* BiSc₂O₄Br [#123]: DFT (PBEsol) (remark: without LO-TO splitting) highest optical phonon frequency at Γ 500 1/cm
* NbTi₂N₃ [#71]: PET-OMat-S (machine-learned potential) (remark: without LO-TO splitting) highest optical phonon frequency at Γ 549 1/cm
* NiCoFe₂ [#63]: EAM (force field) (remark: doubtful: it relaxed to a cell whose proportions differ from the given one's by over 8%; without LO-TO splitting) highest optical phonon frequency at Γ 314 1/cm
* AgCuSn [I4/mmm]: r2SCAN meta-GGA (remark: without LO-TO splitting) highest optical phonon frequency at Γ 176 1/cm
* AlCuLi₂As₂ [#160]: PET-MAD-S 1.6 (machine-learned potential) (remark: without LO-TO splitting) highest optical phonon frequency at Γ 444 1/cm
* Pd₃Ir [#11]: MACE-MPA-0 (machine-learned potential) (remark: without LO-TO splitting) highest optical phonon frequency at Γ 199 1/cm
* HfWCo2Si2 [Pmc21]: PET-OMat-S (machine-learned potential) (remark: without LO-TO splitting) highest optical phonon frequency at Γ 457 1/cm
* Pb₂Mo [#181]: MACE-MPA-0 (machine-learned potential) (remark: without LO-TO splitting) highest optical phonon frequency at Γ 130 1/cm